Computed values

r²SCAN+U predicts that Cu3V4O12 (No. 204) has a unscreened plasma energy of free electrons of 1.96 eV, a sunlight absorbed by an opaque piece of 67 %, a daylight through a 10 nm film of 41 % and a mean interband ε2 from 800 to 2500 nm of 7.9.
DFT (r2SCAN) predicts that FeGaAl (No. 47) has an elastic constant (C44) of 39.3 GPa, an elastic constant (C55) of 61.0 GPa and an elastic constant (C66) of 48.9 GPa.
DFT (r2SCAN) predicts that Ba2Pt3AuGa4 (P-4m2) has an electrons per atom (filled shells, Ba 5p) of 5.9, a band centre from the Fermi level (filled shells, Ba 5p) of -13.34 eV, an electrons per atom (filled shells, Pt 5d) of 9.1, a band centre from the Fermi level (filled shells, Pt 5d) of -3.22 eV, an electrons per atom (filled shells, Au 5d) of 9.6 and a band centre from the Fermi level (filled shells, Au 5d) of -5.06 eV.
DFT (r2SCAN) gives LiPaNSe (No. 166) a sizes of spin moments (with spin-orbit coupling, Pa) of 0.40 μB.
DFT (r2SCAN) gives Sc2IrPt3Ge4 (No. 115) a bulk modulus of 159 GPa.
DFT (r2SCAN) gives Cs5IO6 (C2/m) a volume of 22.9 Å³/atom.
DFT (r2SCAN) gives WCrRuPt (No. 47) a wavelength (dip in reflectance) of 430 nm and a reflectance (dip in reflectance) of 60 %.
DFT (r2SCAN) predicts that CuCrGeS4 (No. 74) has an electrons per atom (filled shells, Cu 3d) of 9.7, a band centre from the valence band top (filled shells, Cu 3d) of -1.98 eV, an electrons per atom (filled shells, Cr 3d) of 4.7, a band centre from the valence band top (filled shells, Cr 3d) of -2.51 eV, an electrons per atom (filled shells, Ge 4s) of 1.3 and a band centre from the valence band top (filled shells, Ge 4s) of -9.51 eV.